Calculations on 4H-Au (+1.5% strain along [0001], no Poisson relaxation) with PW91 (remark: doubtful: the k-mesh, or the interpolation on it, may be too coarse) yield a density of states within about 0.2 eV of the Fermi level of 0.294 states/eV per atom. With DFT (PBEsol), we obtain for orthorhombic Hf4CN3 [Cmmm, orthorhombic] (under biaxial strain of +3% in the (100) plane, other dimensions fixed) a density of states within about 0.2 eV of the Fermi level of 0.266 states/eV per atom, an energy relative to the unstrained cell of 40.54 meV/atom and a mean in-plane stress, positive in tension of 17.57 GPa. With AM05, we obtain for Pd3Ni5 [Pm] (-1.2% biaxial strain in the (001) plane) a density of states within about 0.2 eV of the Fermi level of 1.933 states/eV per atom, a spin polarisation near the Fermi level of -78.74 % and a largest spin moment on one atom of 0.751 μB. Calculations on trigonal WTaSSe3 [P3m1, trigonal] (+0.75% isotropic strain within the (0001) plane) with revPBE yield a density of states within about 0.2 eV of the Fermi level of 0.441 states/eV per atom. With DFT (PBEsol), we obtain for Pd (under 6 GPa) a density of states within about 0.2 eV of the Fermi level of 2.074 states/eV per atom and a mean Fermi velocity of 3.075 10⁵ m/s. With DFT-LDA, we obtain for rhombohedral InB4N5 [R3m, rhombohedral] (remark: doubtful) a density of states within about 0.2 eV of the Fermi level of 0.156 states/eV per atom. Calculations on monoclinic SnZrSe4 [P2/m, monoclinic] (-3% isotropic strain within the (100) plane) with DFT (PBE) (remark: doubtful: the k-mesh, or the interpolation on it, may be too coarse) yield a density of states within about 0.2 eV of the Fermi level of 0.226 states/eV per atom. Calculations on α-NiS [P6_3/mmc, hexagonal] (-2.4% isotropic strain within the (0001) plane) with DFT (PBE) yield a density of states within about 0.2 eV of the Fermi level of 0.639 states/eV per atom, a mean Fermi velocity of 3.399 10⁵ m/s, an energy relative to the unstrained cell of 10.61 meV/atom and a mean in-plane stress, positive in tension of -5.062 GPa. As measured, unstrained TiAl3 (DO_22, I4/mmm) has a Young's modulus of 216 GPa (298 K). As measured, unstrained TiAl3 (tI8, I4/mmm) has a shear modulus of 93 GPa (polycrystal, average of single-crystal constants). With DFT (r2SCAN), we obtain for TiAl3 [Pm-3m] (on the lattice of HfAl3) a density of states within about 0.2 eV of the Fermi level of 0.584 states/eV per atom, a shear modulus (Hill average) of 60.22 GPa, a Young's modulus (Hill average) of 145.8 GPa, an elastic constant C11 of 158.6 GPa, an elastic constant C12 of 46.83 GPa and an elastic constant C44 of 63.29 GPa. Calculations on Ti3SeS2 [Cm] (+1.6% uniaxial strain along [100]) with DFT-LDA (remark: doubtful) yield a density of states within about 0.2 eV of the Fermi level of 0.199 states/eV per atom. Calculations on tetragonal TaTiSr2O6 [P4/mmm, tetragonal] with LAK yield a density of states within about 0.2 eV of the Fermi level of 0.222 states/eV per atom. Calculations on rhombohedral GeSi4C5 [R3m, rhombohedral] (under 2.5 GPa) with DFT-LDA yield a density of states within about 0.2 eV of the Fermi level of 0.159 states/eV per atom. With DFT (PBEsol), we obtain for monoclinic Mo5W [P2/m, monoclinic] ([100] axis strained uniaxially by -1%) a density of states within about 0.2 eV of the Fermi level of 0.590 states/eV per atom and a uniaxial stress, positive in tension of -3.013 GPa. Calculations on tetragonal AgRhBaAs2 [I-4m2, tetragonal] (-3% isotropic strain within the (001) plane) with SCAN yield a density of states within about 0.2 eV of the Fermi level of 0.778 states/eV per atom. With DFT (PBEsol), we obtain for LaBiTi2O6 [R32] (at 7.5 GPa) (remark: doubtful) a density of states within about 0.2 eV of the Fermi level of 0.371 states/eV per atom. Calculations on a sheet of HfTiSe4 with revPBE (remark: doubtful) yield a density of states within about 0.2 eV of the Fermi level of 0.148 states/eV per atom. With DFT (PBE), we obtain for orthorhombic FeRu [Cmmm, orthorhombic] (under 8 GPa) a density of states within about 0.2 eV of the Fermi level of 1.296 states/eV per atom, a mean Fermi velocity of 3.782 10⁵ m/s, a spin polarisation near the Fermi level of -0.75 % and a largest spin moment on one atom of 2.539 μB. With DFT-LDA, we obtain for Nb2Mo4IrPt [Pm] (+0.8% uniaxial strain along [010]) a density of states within about 0.2 eV of the Fermi level of 1.137 states/eV per atom, an energy relative to the unstrained cell of 1.341 meV/atom and a uniaxial stress, positive in tension of 3.441 GPa. Calculations on cubic Rb3Bi [Fm-3m] (on the lattice of Cs3Bi) with DFT (PBEsol) (remark: doubtful) yield a density of states within about 0.2 eV of the Fermi level of 0.049 states/eV per atom. With DFT-LDA, we obtain for orthorhombic VRuO4 [Cmmm, orthorhombic] a density of states within about 0.2 eV of the Fermi level of 0.580 states/eV per atom. Calculations on tetragonal Sn3CGe2 [I-4m2, tetragonal] with PBE+D3(BJ)+SOC yield a density of states within about 0.2 eV of the Fermi level of 0.150 states/eV per atom. With DFT (r2SCAN), we obtain for tetragonal Ni2FeMn [I-4m2, tetragonal] (+3.6% isotropic strain within the (001) plane) (remark: not the ground state) a density of states within about 0.2 eV of the Fermi level of 0.406 states/eV per atom, a mean Fermi velocity of 4.775 10⁵ m/s, a spin polarisation near the Fermi level of -29.24 % and a largest spin moment on one atom of 3.550 μB. Calculations on HfTiNi2Si4 [Pm] (-2% uniaxial strain along [100]) with DFT (PBEsol) (remark: doubtful: the k-mesh, or the interpolation on it, may be too coarse) yield a density of states within about 0.2 eV of the Fermi level of 0.578 states/eV per atom. Calculations on cubic AuRuMoCo [F-43m, cubic] (under 2 GPa) with DFT (PBE) (remark: doubtful) yield a density of states within about 0.2 eV of the Fermi level of 1.374 states/eV per atom. With DFT (PBEsol), we obtain for orthorhombic PtCo2Fe [Pmm2, orthorhombic] a density of states within about 0.2 eV of the Fermi level of 0.912 states/eV per atom, a mean Fermi velocity of 2.629 10⁵ m/s, a spin polarisation near the Fermi level of -56.73 % and a largest spin moment on one atom of 2.698 μB. Calculations on Hf2Ni [I4/mcm] with TPSS yield a density of states within about 0.2 eV of the Fermi level of 0.922 states/eV per atom. Calculations on cubic AuLi2Sb [F-43m, cubic] with PBE+D3(BJ) yield a density of states within about 0.2 eV of the Fermi level of 0.075 states/eV per atom. Calculations on orthorhombic Ni2GeSi [Pmn2_1, orthorhombic] ([010] axis strained uniaxially by +2%) with MS2 yield a density of states within about 0.2 eV of the Fermi level of 0.293 states/eV per atom. With DFT (PBEsol), we obtain for rhombohedral Ga4NPAs2 [R3m, rhombohedral] a density of states within about 0.2 eV of the Fermi level of 0.071 states/eV per atom. Calculations on TiPdSi2 [P21/m] (+1.6% biaxial strain in the (100) plane, other dimensions held) with DFT (PBE) yield a density of states within about 0.2 eV of the Fermi level of 0.357 states/eV per atom, an energy relative to the unstrained cell of 6.509 meV/atom and a mean in-plane stress, positive in tension of 4.314 GPa. Calculations on trigonal Sn3Si [P3m1, trigonal] ([0001] axis strained uniaxially by -2.25%) with DFT (PBEsol) yield a density of states within about 0.2 eV of the Fermi level of 0.092 states/eV per atom, an energy relative to the unstrained cell of 4.888 meV/atom and a uniaxial stress, positive in tension of -2.271 GPa. Calculations on Y2Mg3Cd5 [Amm2] with MS2 yield a density of states within about 0.2 eV of the Fermi level of 0.522 states/eV per atom.